Simulation summary

We ran hybrid DFT (HSE06) on the aluminum–yttrium complex (Al_Zr–Y_Zr) in ordered Hf0.5Zr0.5O2 in Pc (polar orthorhombic phase, Hf and Zr in alternate (001) planes, charge -1, spin 1/2, about C1 symmetry, nucleus: Hf with 7 O at 2.06 to 2.32 Å, 3.58 Å from the atom with the most spin) (remark: this charge is never the stable one; the isotropic part lacks core polarization) and found that its A_iso(¹⁷⁷Hf) is -4.50 MHz and its ¹⁷⁷Hf dipolar HFC A_dip (A∥ = A_iso + 2A_dip) is 0.31 MHz.